Simulation summary

| compound | system | method | remark | macroscopic migration barrier, highest saddle on the easiest long-range path minus deepest-site energy, q = +2 [eV] |
|---|---|---|---|---|
| O-vacancy defect in low-density a-InGaZnO4 (4.75 g cm⁻³) | simulation cell of 168 atoms, sample ID 3 | HSE06 (relaxed in HSE06) | a learned potential made the glass; not checked against measurements | 1.64 |